With r2SCAN+rVV10, we obtain for the Li₂SiO₃(010) surface [Cmc2₁] a semilocal ionization energy of 6.90 eV and an electron affinity χ from a semilocal functional of 0.86 eV.
Calculations on Mo₂Pd₃ [C2/m] with r2SCAN yield a formation energy per atom of 0.01 eV atom⁻¹.
Calculations on TaRuSi [Ima2] with r2SCAN yield a mass per unit volume of 11.83 g/cm3, a formation energy with respect to competing phases of 28 meV per atom, a cohesive energy (E_coh) of 6.96 eV atom⁻¹ and a density of states at the Fermi level of 0.58 per eV per atom.
Calculations on Sc₂TeSe₂ [Immm] with HSE06 yield a calculated bandgap of 1.48 eV.